r2SCAN+rVV10 predicts that vacancy-compensated Zr-doped AlN in the layered hexagonal phase, kept flat, with 18.8% Zr and 6.25% vacancies per cation site (zero stress, one Al$_{36}$Zr$_{9}$N$_{48}$ special quasirandom structure (SQS)) has an average Bader charge per Al atom of 2.52 e, an average Bader charge per Zr atom of 2.33 e and an average Bader charge per N atom of -2.32 e.

r2SCAN+rVV10 gives antipolar orthorhombic (Pbca) HfO2 with Al on 6.25% of the cation sites and compensating vacancies on 1.56% of the O sites (clamped to the polar phase's (111) plane at -1% biaxial strain, in its own lowest orientation, one quasi-random Hf30Al2O63 cell) an average Bader charge per Al atom of 2.60 e, an average Bader charge per Hf atom of 2.72 e and an average Bader charge per O atom of -1.38 e.